Computed values

crystal	symmetry	system	functional	remark	result
Ru	Fm-3m, cubic	under (111)[-1-12] shear, all other stress components relaxed	RPBE	past the first instability in r2SCAN	true (Cauchy) shear stress when sheared by 28% 27.7 GPa
ZrN	Fm-3m	under a constant hydrostatic pressure of 4 GPa, in shear on (110) along [1-10], other stresses relaxed, stress and strain counted from the hydrostatic state	RPBE	-	true (Cauchy) shear stress when sheared by 1.4% 2.85 GPa; true (Cauchy) shear stress when sheared by 3.5% 7.15 GPa; true (Cauchy) shear stress when sheared by 7% 14.1 GPa; true (Cauchy) shear stress when sheared by 10.5% 20.0 GPa
CdS	P63mc	wurtzite structure, in shear on (0001) along [2-1-10], other stresses relaxed	PBEsol	-	true (Cauchy) shear stress when sheared by 21% 2.57 GPa; true (Cauchy) shear stress when sheared by 24.5% 2.74 GPa; true (Cauchy) shear stress when sheared by 28% 2.76 GPa; true (Cauchy) shear stress when sheared by 29.8% 2.72 GPa; true (Cauchy) shear stress when sheared by 31.5% 2.60 GPa
Si	Fd-3m, cubic	ordered alloy formed by replacing 1 out of every 16 Si atoms with Te, R3m Si15Te cell, zero net charge, (111)[11-2] shear deformation with all other strains free to relax	r²SCAN	the cell distorts with no load, and only one orientation of that was followed; a metastable form, as the cell has a lower one with no load	true (Cauchy) shear stress when sheared by 1.4% 0.55 GPa; true (Cauchy) shear stress when sheared by 3.5% 1.30 GPa; true (Cauchy) shear stress when sheared by 7% 2.41 GPa; true (Cauchy) shear stress when sheared by 8.8% 2.88 GPa; true (Cauchy) shear stress when sheared by 9.6% 3.09 GPa; true (Cauchy) shear stress when sheared by 10.1% 3.11 GPa